{"compound": "mono-I-terminated Si(100)-(2×1) (one I bonded to each dimer atom)", "system": "etch step (*Si)2(*SiI)SiI + I(g) → Si-I-Si, with the radical bridging the two atoms whose bond has parted (I• breaking the Si-Si back bond), 1.18 nm² supercell", "method": "HSE06-D3(BJ)//r2SCAN+rVV10", "remark": "this method missed its lab check on barriers; a higher saddle may lie on the way; a lower path may exist; includes the strain of a crowded layer; its electronic state is in doubt; semilocal DFT tends to lower or remove radicals' barriers; the saddle may be that of another motion", "activation barrier (from the adsorbed state) [eV]": 1.30, "reverse barrier (from an intermediate) [eV]": 0.15, "overall barrier (largest rise from any state to a later one) [eV]": 1.30}
{"compound": "elementary step CH3CH2OH* → CH2CH2OH* + H* on O-covered Mo(110) with 10.7 preadsorbed O atoms per nm²", "system": "supercell area of 1.12 nm²", "method": "harmonic transition-state theory on rev-vdW-DF2", "remark": "this method missed its lab check on clean surfaces' barriers; the layer has a lower arrangement that the search missed; the layer rearranges into a higher form than its reference, and a lower one may exist", "log10 of the forward rate constant in s⁻¹ (200 °C)": 2.7, "log10 of the forward rate constant in s⁻¹ (300 °C)": 4.3, "log10 of the forward rate constant in s⁻¹ (400 °C)": 5.4}
{"compound": "fluorinated wurtzite ZnO(0001), with 5.6 bridging F per nm²", "system": "surface Zn atom (bonded to 3 O, and to O of the adsorbate; 1.2 Å below the adsorbate-free surface's top heavy atom; one of 2 alike) beside reacted acetic acid (split into C2H3O2 (on Zn) and H (on F)), coverage 0.92 × 10¹⁴ cm⁻²", "method": "r2SCAN ΔSCF on r2SCAN+rVV10 geometries", "remark": "its lab check passed, but had no case like this; the slab has an unscreened polarization field; the slab's own field lowers the top's lines by roughly 0.2 eV against the substrate's; other products may be lower", "core-level Zn 2p3/2 binding-energy shift (relative to the substrate's own line) [eV]": 0.08, "initial-state part of the Zn 2p3/2 shift (relative to the substrate's own line) [eV]": -0.31}
{"compound": "vapor-phase conversion of SiHF3 and AlH3 into SiH2F2 and AlH2F by exchange of ligands", "method": "ωB97X-D3(BJ)", "Si-F distance (reacting bond in the first reactant) [Å]": 1.58, "Si-F Mayer bond order (reacting bond in the first reactant)": 1.16, "Hirshfeld charge on the Si in the first reactant [e]": 0.61, "Al-H distance (reacting bond in the second reactant) [Å]": 1.59, "Al-H Mayer bond order (reacting bond in the second reactant)": 0.95, "Hirshfeld charge on the Al in the second reactant [e]": 0.49}
{"compound": "GeSe2 with an amorphous structure", "system": "reaction Se-Se + CH3OH → Se-OCH3 + H-Se of one molecule with one Se-Se bond, average of 3 typical bonds", "method": "PBE0-D3(BJ) on r2SCAN+rVV10 geometries", "remark": "the same calculation in r2SCAN+rVV10 missed its lab check on reaction energies; a learned potential made the glass; at some sites it includes a lasting rearrangement of the glass", "reaction energy (from the free gas and the empty glass, negative if favourable) [eV]": 1.19}
{"compound": "GaN", "system": "Fe_Ga-Cd_Ga, charge -1, spin 5/2, about Cs symmetry, nucleus: Ga with 4 N at 1.90 to 1.95 Å, 3.24 Å from the atom with the most spin, mean of 2 alike", "method": "PBEsol on HSE06 geometries", "quadrupole coupling eQVzz/h of ⁶⁹Ga [MHz]": -11.3, "net spin on the atom (in its Voronoi cell) [electrons]": 0.013}
{"compound": "gas-phase SiHCl2CH3···Al(CH3)3 adduct formed prior to ligand exchange to SiCl2(CH3)2 and AlH(CH3)2", "system": "singlet state", "method": "ωB97X-D3(BJ)", "entropy at 298 K and 1 bar relative to the separated reactants [J/(mol K)]": -161.4, "Cl-Al distance (additional bond between the two reactants) [Å]": 2.63, "Cl-Al Mayer bond order (additional bond between the two reactants)": 0.25, "total Hirshfeld charge on the first reactant's atoms [e]": 0.21}
{"compound": "CoCp2 adsorbed on amorphous Al2O3 with 7.2 F per nm²", "system": "associative (non-dissociative) adsorption at 0.90 nm⁻²", "method": "r2SCAN+rVV10", "remark": "not checked against measurements; one small patch, and a learned potential made the glass; the surface is metastable, as it has a lower form", "adsorption energy (negative if bound) [eV]": -1.31}
{"compound": "F on O's site in amorphous In-Ga-Zn oxide (In:Ga:Zn = 2:1:2)", "system": "at an O site originally bonded to Zn at 2.03 Å, Zn at 2.08 Å, In at 2.11 Å, In at 2.25 Å", "method": "HISS", "remark": "a learned potential made the glass; not checked against measurements; one site in one model; includes a lasting rearrangement of the glass", "Fermi level, counted upwards from the conduction band minimum, at which the ion takes two electrons and parts into a neutral O vacancy and a distant ion (charge +1) [eV]": 0.41}
{"compound": "Ta", "space_group": "P4_2/mnm", "system": "diffusion of interstitial boron, highest-D direction, (001) in-plane", "method": "r2SCAN + harmonic transition-state theory", "remark": "this method missed its lab check on diffusivities", "log10 of the diffusivity in m²/s (100 °C)": -20.4, "log10 of the diffusivity in m²/s (400 °C)": -13.8, "log10 of the diffusivity in m²/s (800 °C)": -10.7, "activation energy of diffusion (Arrhenius slope at 400 °C) [eV]": 1.09, "log10 of the diffusion prefactor D0 in m²/s (400 °C)": -5.6}
{"compound": "hydrolytic cleavage of the Si-O bond in aqueous Si(CH3)(OH)2-OSiH3 (a cluster representing a low-k OSG dielectric)", "system": "microsolvated by 2 additional waters, in pure water, associative channel", "method": "B3LYP-D4/C-PCM", "remark": "this method missed its lab check", "Gibbs energy rise at 25 °C (between the two points that set ωB97M-V's barrier) [kJ/mol]": 123.4}
{"compound": "monoclinic HfO2", "space_group": "P21/c", "system": "N on O's site next to Sn on Hf's site, in its lowest form at each charge", "method": "DD-r2SCAN", "remark": "not checked against measurements", "lowest principal value of the elastic dipole (positive if it expands the crystal) (charge -1, Fermi level at the valence band top) [eV]": -1.3, "middle principal value of the elastic dipole (positive if it expands the crystal) (charge -1, Fermi level at the valence band top) [eV]": 5.0, "highest principal value of the elastic dipole (positive if it expands the crystal) (charge -1, Fermi level at the valence band top) [eV]": 9.5}